First-principles data

A (0001) slab of 2H-WS$_2$ was studied in r2SCAN+D4, where its surface energy per unit area equals 0.2 J/m2. Ag$_2$MgSnTe$_4$ (#121) was studied in hybrid DFT (HSE06), where its calculated energy gap equals 0.8 eV. Within DFT (r2SCAN), the (31-2) surface of ZnNi4O5 (C2/m) is found to have a VBM depth below vacuum of 4.8 eV. Cu2HgSnTe2Se2 (C2) was studied in the study of doping limits (r2SCAN+rVV10, against HSE06's band edges), where its n-type doping limit below the CBM equals -0.018 eV and its p-type doping limit relative to the valence band maximum equals -0.05 eV. Within DFT (PBEsol), antiperovskite Sc3InN (Pm-3m) is found to have a bulk elastic modulus of 115 GPa. BiIn$_{31}$Se$_{32}$S$_{16}$ (#8) was studied in HSEsol, where its net spin moment equals 0.0 μB/atom. Within r2SCAN+rVV10, a (0001) slab of La$_2$N (#166) is found to have a WF of 3.5 eV. Within r2SCAN+rVV10, PtTe (P42/m) is found to have an elongation of the Wulff polyhedron of 1.02, a degree of flatness of the equilibrium particle shape of 1, a percentage of total facet area from the dominant form in the equilibrium morphology of 22 %, a weighted surface energy of the Wulff shape of 0.97 J/m2, an energy of formation for a particle 5 nanometres in size of -0.125 eV atom⁻¹ and an ECS sphericity of 0.97. Within the study of a defect (r2SCAN+rVV10, along one configuration coordinate), Pt incorporated on the Cu sublattice (PtCu) in Cu$_3$Ga$_3$Te$_4$Se$_2$ (#5) is found to have a full width at half maximum of the defect emission at room temperature of 0.14 eV. A neutral Al vacancy (VAl) in Zn$_3$Al$_2$Te$_6$ (#1) was studied in r2SCAN+rVV10, where its vacancy-induced change in total magnetic moment equals 0.00 Bohr magnetons. Nb$_4$VSi$_3$ (#140) was studied in DFT (r2SCAN), where its bulk elastic modulus equals 199 GPa. Within r2SCAN+rVV10, SrCe$_2$Cu$_4$Ge$_4$ (#71) is found to have an average volume per atom of 19 A^3/atom.